Simulation summary

| crystal | system | method | remark | E$_{HOMO}$ − E$_{vac}$ (atom side) [eV] | E$_{LUMO}$ − E$_{vac}$ (atom side) [eV] |
|---|---|---|---|---|---|
| lone nickel atom on a free-standing one-layer 1H-MoS$_2$ membrane with one vacant S column (two S atoms missing) | adsorption site, 79-atom periodic sheet | r2SCAN+rVV10 | - | -5.86 | -4.65 |
| individual Sb atom on a free-standing 1H-WS$_2$ membrane with a hole of one W atom and the six S atoms bonded to it | adsorption site, 74-atom periodic sheet | r2SCAN+rVV10 | - | -5.60 | -5.42 |
| single Ir atom on free-standing monolayer 1H-WSe$_2$ with a single W vacancy | adatom arriving from the upper side, at its relaxed position, 80-atom periodic layer | r2SCAN+rVV10 | - | -4.83 | -4.43 |
| Ru adatom on a free-standing 1H-WS$_2$ monolayer with two neighbouring V_S2 column vacancies, top and bottom S missing in each | adsorption site, 77-atom periodic sheet | r2SCAN+rVV10 | - | -5.20 | -4.66 |
| single Ti atom on suspended monolayer h-BN with a six-atom nanopore (one ring missing) | adsorption site, 66-atom periodic sheet | HSE06+rVV10 on r2SCAN+rVV10 geometries | - | -5.51 | -3.05 |
| single Re atom on suspended monolayer h-BN with a six-atom nanopore (one ring missing) | adsorption site, 66-atom periodic sheet | r2SCAN+rVV10 | - | -5.16 | -3.63 |
| one Y atom on a substrate-free 1H-MoSe$_2$ single layer with an isolated Se vacancy in the upper atomic plane of Se | adatom arriving from the upper side, at its relaxed position, 80-atom periodic layer | HSE06+rVV10 on r2SCAN+rVV10 geometries | - | -4.99 | -4.01 |
| single Sr atom on suspended monolayer h-BN with a six-atom nanopore (one ring missing) | adsorption site, 66-atom periodic sheet | HSE06+rVV10 on r2SCAN+rVV10 geometries | - | -5.37 | -2.78 |
| one Sn atom on free-standing monolayer 1T-SnS2 with one S vacancy in the upper face | where it lands from above, in a periodic sheet of 47 atoms | r2SCAN+rVV10 | - | -5.85 | -4.94 |
| Ag adatom on a free-standing 1H-WSe$_2$ monolayer with two neighbouring V_Se2 column vacancies, top and bottom Se missing in each | adsorption site, 77-atom periodic sheet | HSE06+rVV10 on r2SCAN+rVV10 geometries | - | -5.16 | -4.32 |
| single W atom on freestanding 1T-PtS$_2$ monolayer with two S vacancies at nearest sites on opposite faces | adsorption site, 46-atom periodic sheet | r2SCAN+rVV10 | - | -5.89 | -5.64 |
| single Na atom on free-standing monolayer 1H-MoTe$_2$ with one Te of the top layer substituted by O | adatom arriving from the upper side, at its relaxed position, 63-atom periodic layer | HSE06+rVV10 on r2SCAN+rVV10 geometries | - | -4.45 | -3.48 |
| one Sr atom on free-standing pristine monolayer GaS | where it lands, in a periodic sheet of 64 atoms | r2SCAN+rVV10 | - | -3.60 | -2.24 |
| isolated Cr atom on a suspended pristine 1H-WSe$_2$ monolayer | adsorption site, 81-atom periodic sheet | r2SCAN+rVV10 | - | -4.14 | -3.65 |
| single Co atom on freestanding 1T-HfS$_2$ monolayer with two S vacancies at nearest sites on opposite faces | adsorption site, 46-atom periodic sheet | HSE06+rVV10 on r2SCAN+rVV10 geometries | the spin state depends on the k-mesh | -5.19 | -4.82 |
| one sodium atom on free-standing monolayer 1H-WS$_2$ with a vacancy of one tungsten and three of its sulfur neighbours (cut from the upper face) | adatom arriving from the upper side, at its relaxed position, 77-atom periodic layer | r2SCAN+rVV10 | - | -4.82 | -4.47 |
| one Co atom on free-standing monolayer 1H-WSe2 with a vacancy of one W and all its six Se neighbours | where it lands, in a periodic sheet of 74 atoms | HSE06+rVV10 on r2SCAN+rVV10 geometries | - | -5.46 | -5.04 |
| Mn single atom on suspended monolayer h-BN with a single V_B defect | adsorption site, 71-atom periodic sheet | r2SCAN+rVV10 | - | -4.24 | -3.62 |
| one Nb adatom on free-standing monolayer h-BN with a four-atom hole (one N and its three neighbours) whose 6 rim atoms are replaced by O | adsorption site, 68-atom periodic sheet | HSE06+rVV10 on r2SCAN+rVV10 geometries | - | -3.31 | -1.60 |
| one Sb atom on free-standing monolayer h-BN with a four-atom hole (one B and its three neighbours) | where it lands, in a periodic sheet of 68 atoms | r2SCAN+rVV10 | - | -4.92 | -3.49 |
| one Cu atom on a substrate-free 1H-MoS$_2$ single layer with an isolated S vacancy in the upper atomic plane of S | adatom arriving from the upper side, at its relaxed position, 80-atom periodic layer | r2SCAN+rVV10 | - | -5.18 | -4.82 |
| single Ga atom on freestanding pristine monolayer 1T-HfS$_2$ | adsorption site, 48-atom periodic sheet | r2SCAN+rVV10 | the spin state depends on the k-mesh | -4.84 | -4.77 |
| one K atom on free-standing monolayer h-BN with a single B vacancy | where it lands, in a periodic sheet of 71 atoms | r2SCAN+rVV10 | - | -4.98 | -2.98 |
| one gallium atom on free-standing monolayer 1H-WS$_2$ with a vacancy of one tungsten and three of its sulfur neighbours (cut from the upper face) | adatom arriving from the upper side, at its relaxed position, 77-atom periodic layer | HSE06+rVV10 on r2SCAN+rVV10 geometries | - | -5.45 | -4.69 |
| isolated W atom on suspended defect-free single-layer h-BN, strained 6% biaxially in tension | adsorption site, 72-atom periodic sheet | HSE06+rVV10 on r2SCAN+rVV10 geometries | - | -4.34 | -2.37 |
| one indium atom on free-standing monolayer 1H-WSe$_2$ with a vacancy of one tungsten and three of its selenium neighbours (cut from the upper face) | adatom arriving from the upper side, at its relaxed position, 77-atom periodic layer | HSE06+rVV10 on r2SCAN+rVV10 geometries | - | -5.09 | -4.29 |
| one In atom on free-standing monolayer h-BN with a single B vacancy whose 3 rim atoms are replaced by O | where it lands, in a periodic sheet of 71 atoms | HSE06+rVV10 on r2SCAN+rVV10 geometries | - | -2.86 | -1.90 |
| single Ir atom on freestanding 1T-PtS$_2$ monolayer with two S vacancies at nearest sites on opposite faces | adsorption site, 46-atom periodic sheet | HSE06+rVV10 on r2SCAN+rVV10 geometries | - | -6.23 | -4.82 |
| one Sb atom on free-standing monolayer 1H-MoS2 with Re in place of one Mo | where it lands, in a periodic sheet of 81 atoms | HSE06+rVV10 on r2SCAN+rVV10 geometries | - | -5.13 | -4.37 |
| one Ni atom on free-standing monolayer 1H-WSe2 with one Se vacancy in the upper face | where it lands from above, in a periodic sheet of 80 atoms | r2SCAN+rVV10 | - | -5.25 | -3.95 |
| Li adatom on a free-standing 1T-HfSe$_2$ monolayer containing a single top-layer Se vacancy | adatom arriving from the upper side, at its relaxed position, 47-atom periodic layer | HSE06+rVV10 on r2SCAN+rVV10 geometries | the spin state depends on the k-mesh | -4.71 | -4.45 |
| single Nb atom on free-standing monolayer 1H-MoS$_2$ with a single Mo vacancy | adsorption site, 80-atom periodic sheet | r2SCAN+rVV10 | - | -6.11 | -5.98 |